Computed values

Task: estimate the r2SCAN+rVV10 result for a top Zn atom (originally bonded to 4 F and 1 O) carrying 2 NH2 (the surface has 2 F fewer) on fluorinated wurtzite ZnO(10-10), with 11.9 F per nm² (1.34 nm² cell) (remark: the surface is metastable, as it has a lower form).
Answer: Bader charge on Zn 1.28 e, overall QTAIM (Bader) charge of the ligands -0.97 e, outward displacement of the Zn atom 0.23 Å, shortest Zn-surface bond distance, d_min 2.05 Å and number of surface atoms still bonded to the Zn atom 2